crystal & system & theory & remark & IAO partial charge on O in the ground state [e] \\
\hline
SiO2 on Si(001) under 1.5% biaxial tension & O atom (bonded to 2 Si at 1.56 to 1.75 Å with an angle of 161°; 2.3 Å from the defect's centre; 4.9 Å into the amorphous SiO2 from the interface) at interstitial H (charge -1; 5.3 Å into the amorphous SiO2 from the interface) in a stack & hybrid DFT (HSE06) & one small model of the interface & -0.94 \\
amorphous HfO2 on amorphous SiO2 & O atom (bonded to 1 H at 0.97 Å, 1 Si at 1.71 Å and 1 Hf at 2.21 Å; bonded to the added H; 0.9 Å into the amorphous SiO2 from the interface) at interstitial H (charge +1; 1.7 Å into the amorphous SiO2 from the interface) in a stack & hybrid DFT (HSE06) & one small model of the interface & -0.79 \\
La-doped HfO2/SiO2 on Si(001) & O atom (bonded to 2 Si at 1.64 to 1.70 Å with an angle of 128°; 3.2 Å from the defect's centre; 1.4 Å into the amorphous SiO2 from the Si/SiO2 interface at the channel's upper face) at a Si dangling bond (backed by three Si) (charge -1; 0.4 Å into the Si from the Si/SiO2 interface at the channel's upper face) in a stack & hybrid DFT (HSE06) & one small model of the interface & -0.90 \\